With r2SCAN on HSE06 geometries, we obtain for the O interstitial in β-Si3N4 (charge -1, spin 1/2, about Cs symmetry, nucleus: N with 3 Si at 1.74 to 1.75 Å, 2.5 Å from the atom with the most spin) (remark: this charge is never the stable one) a C_Q(¹⁴N) of -2.29 MHz and a site spin magnetisation (Voronoi-cell integration) of 0.068 electrons.